Ta10SiGe (space group C2/m)
functional: HSE12s
remark: doubtful
energy of mixing from Ta5Ge and Ta5Si in the Cmmm structure: 0.989 meV/atom